r2SCAN ΔSCF run on 2H-WSe2 [P63/mmc], Mo on W's site next to P on Se's site, 2H polytype, at the measured lattice, charge -1, atom: Mo with 1 P at 2.44 Å and 5 Se at 2.52 to 2.53 Å, part of the defect (remark: such values missed their lab check, which had only other elements) finished: Mo 3d core-level shift with respect to Mo_W in the 0 charge state = -0.58 eV, initial-state contribution to the Mo 3d core-level shift relative to substitutional Mo on the W site in charge state 0 = -0.61 eV, final-state contribution to the Mo 3d core-level shift relative to Mo on the W site in charge state 0 = 0.03 eV